Calculated properties

vdW-DF3-opt1 gives a sheet of TaWS3Se (remark: doubtful) an E_vac − E_F of 5.77 eV.

r²SCAN predicts that a tetragonal CrFe3Ir4(100) slab in I4/mmm (d_slab = 7.5 Å) (remark: doubtful) has an E_vac − E_F of 5.03 eV.